Calculated properties

With B2GP-PLYP-D3(BJ)//ωB97X-D3(BJ), we obtain for the F⁻ + Ge(OH)2⁺ ion-pair channel of gas-phase GeF(OH)2 under electron impact (remark: not checked against measurements) a reaction threshold energy from thermochemistry at 0 K of 9.42 eV.
Calculations on the reaction [Pd(H2O)4]²⁺ + C2H3O2⁻ ⇌ [Pd(C2H3O2)(H2O)3]⁺ + H2O in aqueous solution (ligand, in any protonation state: acetate) with ωB97M-V/SMD//B3LYP-D4 with no outer waters (remark: this method missed its lab check; the method's mean absolute error on like measurements is 8.1 log units) yield a log10 of the stability constant at 25 °C of 14.7 and a Δ_rG° at 25 °C of -83.8 kJ mol⁻¹.
With LDA on r2SCAN+rVV10 geometries, we obtain for substitutional N_O at the 180° domain boundary on (100) in tetragonal PbTiO3 (epitaxially strained to SrTiO3 (a and b fixed), charge state q = -1, defect at fractional coordinates (0, 0.5, 0.5) of the non-polar parent cell, one defect per 65 Å² of wall) (remark: not checked against measurements; uncorrected for its images' field, which can attract the wall) a binding energy between defect and domain wall, E_b > 0 for attraction of 0.048 eV and a magnitude of the energy change of the defect from one domain to the other of 0.001 eV.
Calculations on single Cs adatom on a free-standing pristine 1T-TiS2 monolayer with HSE06+rVV10 on r2SCAN+rVV10 geometries (remark: the same calculation in r2SCAN+rVV10 missed its lab check) yield a binding energy at the global-minimum site with respect to the free atom, positive if bound of 3.40 eV and a transition-state energy for penetration relative to the free atom of 4.51 eV.
With r2SCAN-D4//ωB97X-D3(BJ), we obtain for the gas-phase ion-pair formation e⁻ + MoO2Cl2(SMe2) → MoOCl2(SMe2)⁺ + O⁻ + e⁻ (remark: not checked against measurements) a reaction threshold energy from thermochemistry at 0 K of 11.34 eV.
Calculations on the vapor-phase elimination of atomic Br from WCl3Br to give WCl3 with B2GP-PLYP-D3(BJ)//ωB97X-D3(BJ) (remark: not checked against measurements) yield a D_0 of 3.37 eV.
With HSE06, we obtain for the Ni_i defect in BN (F-43m) (charge-neutral) a Ni–B distance (4th nearest B atom) of 2.02 Å and a spring constant along the line from nickel to the 4th closest boron atom of 4.8 eV/Å².
Calculations on RhF5* on the Si-terminated RhSi(011) surface (MnP structure type, axes b < a < c) with optB88-vdW//rev-vdW-DF2 (remark: the same calculation in rev-vdW-DF2 missed its lab check) yield an E_ad (negative = bound) of -6.97 eV and a formation energy referenced to solid Rh and gas-phase HF and H2 of -0.70 eV.
Calculations on an O atom (bonded to 2 Ga and 1 Zn; to 1 In, 2 Ga and 1 Zn without the defect; 3.93 Å from the defect) at interstitial H (charge +1; as a hydroxyl; nearest metals Ga at 2.3 Å, Zn at 2.4 Å, Ga at 2.7 Å, Zn at 2.9 Å and Ga at 3.6 Å) in amorphous phase of In-Ga-Zn-O with 1:1:2 cation stoichiometry with r2SCAN (remark: such values missed their lab check; a learned potential made the glass; the sign means little, as η is near 1) yield a ¹⁷O quadrupolar coupling constant C_Q of 4.25 MHz and an asymmetry parameter η of the electric field gradient tensor of 1.
Calculations on the gas-phase reaction Cr(CO)5(py) → Cr(CO)4(py) + CO (py: pyridine) with a collision-limit estimate on CCSD(T)//PBE0-D3(BJ) (remark: not checked against measurements) yield an upper limit of log10 k∞ (k∞ in s⁻¹) at 200 °C of 2.3, an upper limit of log10 k∞ (k∞ in s⁻¹) at 300 °C of 5.2 and an upper limit of log10 k∞ (k∞ in s⁻¹) at 400 °C of 7.3.
Calculations on a surface W atom (bonded to 10 W, and to 2 C of the adsorbate; 0.2 Å above the adsorbate-free surface's top heavy atom) beside the adsorbed product of the step Ru(dmbd)(CO)3 → Ru(dmbd)(CO)2* + CO* (dmbd = 2,3-dimethylbutadiene) on bare W(110) surface (surface concentration Γ = 0.88 nm⁻²) with r2SCAN on r2SCAN+rVV10 geometries (remark: the product may have lower forms) yield a ground-state q_Bader(W) of 0.50 e and a final-state partial charge on W from Bader analysis, including the charge of the core hole of -0.08 e.
With r2SCAN+rVV10, we obtain for an N atom (bonded to 2 C and Zr; one of 2 alike) of intact adsorbed ZrCp(NMe2)3 on a-Si3N4 with 4.3 NH2/nm² and 4.3 NH/nm² (surface concentration Γ = 0.86 nm⁻²) (remark: one small patch, and a learned potential made the glass; the surface is metastable, as it has a lower form; partly dissociated, with a bond stretched by over 18%; a bond of the surface opens) a N-C bond distance of 1.45 Å, a N-Zr bond distance of 2.08 Å and a z − z(top heavy atom of the adsorbate-free surface) of 1.9 Å.